Q: What does LDA give for BiCs2I6In in Fm-3m (ε_biax = +3% in the (111) plane)?
A: The strain energy is 4.227 meV per atom and the mean in-plane stress (negative in compression) is 0.494 GPa.

Q: What does r2SCAN+D3(BJ) give for 2H-tungsten disulfide in P6_3/mmc (+2.4% [1-100]/[0001] shear strain)?
A: The strain energy is 0.539 meV per atom and the shearing stress (τ) is 0.393 GPa.

Task: estimate the PBEsol result for AgCa2Cl6Li in R3 (ε_biax = -1% in the (0001) plane).
Answer: strain energy 0.894 meV per atom and mean in-plane stress (negative in compression) -0.419 GPa

Task: estimate the LAK result for CaLaIr4As4 in P4/mmm (+4.5% biaxial strain in the (001) plane).
Answer: strain energy 47.79 meV per atom and mean in-plane stress (negative in compression) 7.887 GPa

Q: What does SevenNet-0 (machine-learned potential) give for F3GaV in Pm-3m (ε_biax = +1% in the (001) plane)?
A: The strain energy is 1.014 meV per atom and the mean in-plane stress (negative in compression) is 1.100 GPa.

Task: estimate the r²SCAN result for Br2CsH in I4/mcm (+2.25% [110]/[001] shear strain).
Answer: strain energy 0.257 meV per atom and shearing stress (τ) 0.106 GPa

Q: What does EAM (force field) give for Ag2Au5Mg in I4/mmm (ε_biax = +0.75% in the (100) plane)?
A: The strain energy is 0.411 meV per atom and the mean in-plane stress (negative in compression) is 0.483 GPa.

Q: What does PBEsol give for MgO8Pd4 in R-3m (+1.2% [11-20]/[1-100] shear strain)?
A: The strain energy is -8.793 meV per atom and the shearing stress (τ) is -3.411 GPa.

Q: What does PBEsol give for FeS4Ti2 in F-43m (+3% biaxial strain parallel to (111), zero out-of-plane strain) (remark: doubtful)?
A: The strain energy is 19.14 meV per atom.

Q: What does PET-OMat-S (machine-learned potential) give for Ge4Hf3Pd4Zr in Cm (+1% strain along [100], no Poisson relaxation)?
A: The strain energy is 1.006 meV per atom and the uniaxial stress (tension positive) is 1.826 GPa.

Q: What does SevenNet-l3i5 (machine-learned potential) give for BaNiP4Pd in I-4m2 (-1% axial strain in the [100] direction)?
A: The strain energy is 0.559 meV per atom and the uniaxial stress (tension positive) is -0.940 GPa.

Task: estimate the r²SCAN result for Cu2InY2 in P4/mbm (+2.4% axial strain in the [110] direction) (remark: doubtful).
Answer: strain energy 2.862 meV per atom